1. Ga4InP4Sb (#44): LDA (remark: doubtful: the gap is so narrow that the bands may be crossed or inverted) theoretical smallest direct gap 0.064 eV
2. HfS6Se2Sn3 (#156): TM theoretical smallest direct gap 1.037 eV
3. Pt3S3Se5Sn (#6): HSE06+D3(BJ) theoretical smallest direct gap 1.355 eV
4. AgH2OCl (Pmma), +2% biaxial strain in the (001) plane: HSE06 theoretical smallest direct gap 2.960 eV, median energy of the optical transitions 10.33 eV
5. BInPSb (#156): QSGW theoretical smallest direct gap 1.332 eV
6. Ba3C3N3Rh (#176), -0.8% axial strain in the [11-20] direction: HSE06 theoretical smallest direct gap 1.570 eV
7. tin silicide (Sn3Si2) (#166), P = 2 GPa: HSE06 (remark: doubtful) theoretical smallest direct gap 0.262 eV
8. Hg3S6Se2Zn5 (#156), +1.6% (0001) biaxial strain, out-of-plane dimension fixed: HSE06 theoretical smallest direct gap 0.778 eV
9. SSe5SnZr2 (#8): r²SCAN+D3(BJ) theoretical smallest direct gap 0.586 eV
10. rubidium iridium sulfide (RbIrS2) (#164): r2SCAN theoretical smallest direct gap 1.695 eV
11. Ta2Co2AlAs (I-42d): HSE06 theoretical smallest direct gap 1.295 eV
12. HfTiSnS6 (R-3), +1.5% uniaxial strain along [11-20]: HSE06+D3 theoretical smallest direct gap 1.538 eV, energy relative to the unstrained cell 1.620 meV/atom, uniaxial stress, positive in tension 1.681 GPa